Simulation summary

[HSE06 ΔSCF on r2SCAN geometries] ZnSe, selenium vacancy adjacent to selenium-site nitrogen, charge -1, atom: Se with 4 Zn at 2.44 to 2.55 Å, 3.9 Å from the defect (remark: such values missed their lab check, which had only other elements): Se 3d BE shift vs. pristine crystal = -0.41 eV